Computed values

sodium lanthanum oxide [I4_1/amd, no. 141], start: r²SCAN | GW (G₀W₀@r²SCAN) | calculated band gap 5.19 eV
Ba2LaBiO6 [Fm-3m, no. 225] | HSE06 | calculated band gap 3.81 eV [lab value: Ba2LaBiO6 (phase not stated): optical gap = 1.77 eV (powder, square-root (indirect-type) extrapolation, diffuse reflectance)]
Ag2BiTeI3 [Amm2] | r²SCAN+rVV10 | calculated band gap 1.59 eV
YMoN2I2 [P21/m] | HSE06 | calculated band gap 1.09 eV
CaAu5 [F-43m, no. 216] | r2SCAN | calculated band gap 0.00 eV [lab value: band gap = 0 eV (AuBe5 type, a metal, no gap)]
sodium hexafluoroarsenate(V) [Fm-3m, no. 225] | HSE06 | calculated band gap 8.11 eV
NaTiVO4 [P2_1/m, no. 11] | r2SCAN | calculated band gap 0.63 eV
TlCdZrF7 [Cmcm, no. 63] | r²SCAN0 | calculated band gap 7.43 eV
α-lithium boronitride | r²SCANh | calculated band gap 4.71 eV
Ba2CoRhN2 [P-3m1, no. 164] | HSE06 | calculated band gap 1.45 eV
RbClO4 [C2/m] | r2SCAN | calculated band gap 6.46 eV
Si6C8N3F15 [P-3, no. 147] | r²SCAN+rVV10 | calculated band gap 0.00 eV